compound, space group, functional, B0 [GPa]
YLi2B2C, #139, PET-OMat-S (machine-learned potential), 80